Boltzmann equation in r2SCAN+rVV10 predicts that BaAu2GeSe4 (space group C2221) (temperature: 300) has a r2SCAN BTE lattice thermal conductivity at 300 K, averaged over x, y and z of 0.85 W m⁻¹ K⁻¹, a vdW-corrected r2SCAN phonon thermal conductivity κph in the direction of poorest heat conduction at 300 K of 0.61 W m⁻¹ K⁻¹, a r2SCAN+rVV10 anisotropy ratio (max/min) of the lattice thermal conductivity at 300 K of 2.16, a mean phonon Γ/ω (r2SCAN+vdW, 300 K) of 2.5 % and a relative coherence contribution to the lattice thermal conductivity at 300 K (BTE, r2SCAN) of 10.60 %.

Boltzmann equation in r2SCAN+rVV10 predicts that Pb3SnTe4 (space group Cmmm) (temperature: 300) has a r2SCAN BTE lattice thermal conductivity at 300 K, averaged over x, y and z of 1.05 W m⁻¹ K⁻¹, a smallest eigenvalue of the κL tensor at 300 K (r2SCAN-BTE) of 1.00 W m⁻¹ K⁻¹, a max/min LTC anisotropy at 300 K (DFT-r2SCAN + BTE) of 1.12, a mean phonon Γ/ω at 300 K (r2SCAN BTE) of 7.70 % and a relative coherence contribution to the lattice thermal conductivity at 300 K (BTE, r2SCAN) of 26.28 %.

Boltzmann equation in r2SCAN gives monoclinic lanthanum tantalum nitride LaTaN3 (space group C2/m) (temperature: 300, grain: 20) a r2SCAN BTE lattice thermal conductivity at 300 K, averaged over x, y and z of 8.17 W m⁻¹ K⁻¹, a smallest eigenvalue of the κL tensor at 300 K (r2SCAN-BTE) of 6.62 W m⁻¹ K⁻¹, a max/min LTC anisotropy at 300 K (DFT-r2SCAN + BTE) of 1.51, a mean phonon Γ/ω at 300 K (r2SCAN BTE) of 1.85 %, a relative coherence contribution to the lattice thermal conductivity at 300 K (BTE, r2SCAN) of 3.19 % and a r2SCAN orientationally averaged lattice thermal conductivity κ_lat for 20 nm grains at 300 K of 3.33 W m⁻¹ K⁻¹.

Boltzmann equation in r2SCAN gives kesterite Cu2ZnSiTe4 (temperature: 300) a r2SCAN BTE lattice thermal conductivity at 300 K, averaged over x, y and z of 7.86 W m⁻¹ K⁻¹, a smallest eigenvalue of the κL tensor at 300 K (r2SCAN-BTE) of 7.81 W m⁻¹ K⁻¹, a max/min LTC anisotropy at 300 K (DFT-r2SCAN + BTE) of 1.01, a mean fractional phonon linewidth ⟨Γ/ω⟩ at T = 300 K from r²SCAN of 1.2 % and a relative coherence contribution to the lattice thermal conductivity at 300 K (BTE, r2SCAN) of 1.03 %.